First-principles data

compound, symmetry, system, functional, remark, "orbital MR (B ⊥ I, Bλ = 100 T nm, three-axis average) [%]", "orbital MR (B ⊥ I, Bλ = 1000 T nm, three-axis average) [%]", "longitudinal orbital MR ratio [ρ(B) − ρ(0)]/ρ(0) at Bℓ = 100 T nm, three-axis mean [%]", "longitudinal orbital MR ratio [ρ(B) − ρ(0)]/ρ(0) at Bℓ = 1000 T nm, three-axis mean [%]"
LaOs2, P63/mmc, r2SCAN structure, PBEsol + Boltzmann transport with a constant mean free path, not checked against measurements, 2.2, 52, 0.79, 11
lutetium platinum silicide LuPtSi, Pnma, "r2SCAN structure, axes b < a < c", r2SCAN with spin–orbit coupling + Boltzmann transport with a constant mean free path, not checked against measurements, 2.9, 76, 1.0, 18
D019 MoRh3, P63/mmc, r2SCAN structure, r2SCAN + Boltzmann transport with a constant mean free path, not checked against measurements, 1.2, 36, 0.37, 6.8
intermetallic PdBe5, F-43m, r2SCAN structure, LAK + Boltzmann transport with a constant mean free path, not checked against measurements, 1.0, 63, 0.34, 6.2
intermetallic Ca2Pt2In, C2/c, "r2SCAN structure, axes b < c < a", LAK + Boltzmann transport with a constant mean free path, not checked against measurements, 3.1, 60, 1.5, 29
intermetallic K3Au5Pb, Imma, "r2SCAN structure, axes a < c < b", r2SCAN + Boltzmann transport with a constant mean free path, not checked against measurements, 4.3, 99, 2.6, 40
antiperovskite Sc3PbB, -, r2SCAN structure, PBEsol + Boltzmann transport with a constant mean free path, not checked against measurements, 7.6, 150, 4.4, 42
intermetallic In4PbBi3, I4/mcm, r2SCAN structure, LAK + Boltzmann transport with a constant mean free path, "not checked against measurements; without dispersion, so weakly bound layers or chains may lie too far apart", 8.9, 140, 4.5, 49